DFT results

When Br₆Ga₂Ra (space group R3, no. 146) is calculated with HSE06+D3(BJ) (remark: doubtful), the orientationally averaged effective hole mass (harmonic average) is 2.285 mₑ.
When AlMgNbO₆Sr (space group F-43m, no. 216) is calculated with HLE17 (remark: doubtful), the orientationally averaged effective hole mass (harmonic average) is 1.411 mₑ.
When S₆TeZn₇ (space group Imm2, no. 44) is calculated with r2SCAN+D3(BJ)-ATM, the orientationally averaged effective hole mass (harmonic average) is 0.400 mₑ.
When HfS₃Se₃Sn₂ (space group P3m1, no. 156) is calculated with rVV10, the orientationally averaged effective hole mass (harmonic average) is 0.694 mₑ, the isotropic shear modulus μ (Hill approximation) is 19.37 GPa, the Hill-averaged Young's modulus is 49.16 GPa, the C11 is 110.4 GPa and the C12 is 28.75 GPa.